DFT results

structurally rearranged OH-functionalized amorphous InGaZnO4 that has adsorbed 6.9 HCl molecules per square nanometer, removal of one surface atom as ZnCl2(g), 1.16 nm² supercell by r2SCAN+rVV10 (remark: not checked against measurements; a rebuilt layer, which a real surface needn't reach; an upper bound; one patch of a glass that a learned potential made) => ΔE_rem (minimum over sites found, any ligands supplied by the surface) 1.69 eV
H-passivated Si(111) (one H per top Si atom) in which 7.8 H/nm² have been swapped for F, removal of one surface atom as SiF(g), 1.15 nm² supercell by r2SCAN+rVV10 (remark: not checked against measurements; an upper bound) => ΔE_rem (minimum over sites found, any ligands supplied by the surface) 6.09 eV
aminated m-HfO2(001) surface with 3.8 bridging NH2 and 3.8 bridging OH groups per nm², following uptake of 5.7 HCl molecules per nm², removal of one surface atom as H2O(g), 1.05 nm² supercell by HSE06//r2SCAN+rVV10 (remark: not checked against measurements; a rebuilt layer, which a real surface needn't reach; an upper bound; the starting surface has a lower form) => ΔE_rem (minimum over sites found, any ligands supplied by the surface) 1.58 eV
HCl-modified α-Al2O3(0001) (2.9 molecules/nm² adsorbed on the bare surface), removal of one surface atom as H2O(g), 1.37 nm² supercell by HSE06//r2SCAN+rVV10 (remark: not checked against measurements; an upper bound) => ΔE_rem (minimum over sites found, any ligands supplied by the surface) 2.51 eV
initially bare CoSi2(111), ending in a Si-Co-Si trilayer, after adsorbing 12.8 H per nm², removal of one surface atom as Co(g), 1.10 nm² cell by rev-vdW-DF2//r2SCAN+rVV10 (remark: not checked against measurements; an upper bound) => ΔE_rem (minimum over sites found, any ligands supplied by the surface) 6.29 eV
Si0.5Ge0.5(100)(2×1) with one Cl per dimer atom, after Cl-to-F exchange of 4.9 Cl/nm², removal of one surface atom as SiF4(g), 1.23 nm² supercell by RPBE//r2SCAN+rVV10 (remark: not checked against measurements; a rebuilt layer, which a real surface needn't reach; an upper bound; one random arrangement of the alloy) => ΔE_rem (minimum over sites found, any ligands supplied by the surface) 0.92 eV
H-covered Ir(111) at a coverage of 15.7 H atoms/nm², starting from the clean surface, removal of one surface atom as IrH(g), 0.76 nm² supercell by RPBE//r2SCAN+rVV10 (remark: not checked against measurements; an upper bound) => ΔE_rem (minimum over sites found, any ligands supplied by the surface) 6.02 eV
initially bare InP(110), after adsorbing 4.1 H per nm², removal of one surface atom as InH3(g), 1.47 nm² cell by HSE06//r2SCAN+rVV10 (remark: not checked against measurements; an upper bound) => ΔE_rem (minimum over sites found, any ligands supplied by the surface) 5.32 eV
Ge(100) slab with HBr uptake of 4.7 molecules per square nanometre, built from the bare p(2×2) surface with buckled dimers, removal of one surface atom as GeBr4(g), 1.28 nm² supercell by RPBE//r2SCAN+rVV10 (remark: not checked against measurements; a rebuilt layer, which a real surface needn't reach; an upper bound) => ΔE_rem (minimum over sites found, any ligands supplied by the surface) 2.19 eV
AlN(10-10), with one OH on each top Al and one H on each top N, after adsorbing 4.3 HCl per nm², removal of one surface atom as AlCl3(g), 0.93 nm² supercell by r2SCAN+rVV10 (remark: not checked against measurements; a rebuilt layer, which a real surface needn't reach; an upper bound; the starting surface has a lower form) => ΔE_rem (minimum over sites found, any ligands supplied by the surface) 5.32 eV
S-covered Al(110) at a coverage of 13.3 S atoms/nm², starting from the clean surface, removal of one surface atom as Al(g), 0.90 nm² supercell by r2SCAN+rVV10 (remark: not checked against measurements; a rebuilt layer, which a real surface needn't reach; an upper bound) => ΔE_rem (minimum over sites found, any ligands supplied by the surface) 4.50 eV
S-covered Mo(100) at a coverage of 2.5 S atoms/nm², starting from the clean surface, removal of one surface atom as Mo(g), 0.79 nm² supercell by r2SCAN+rVV10 (remark: not checked against measurements; an upper bound; r2SCAN+rVV10's magnetism here may be an artefact) => ΔE_rem (minimum over sites found, any ligands supplied by the surface) 6.58 eV
Cl-covered Cu(100) at a coverage of 3.9 Cl atoms/nm², starting from the clean surface, removal of one surface atom as Cu(g), 1.01 nm² supercell by r2SCAN+rVV10 (remark: not checked against measurements; an upper bound) => ΔE_rem (minimum over sites found, any ligands supplied by the surface) 4.52 eV
hydroxylated rutile SnO2(110), with 4.7 terminal OH and 4.7 bridging OH per nm², after adsorbing 0.8 HF per nm², removal of one surface atom as H2O(g), 1.29 nm² supercell by HSE06//r2SCAN+rVV10 (remark: not checked against measurements; an upper bound; sensitive to the slab's thickness) => ΔE_rem (minimum over sites found, any ligands supplied by the surface) 0.54 eV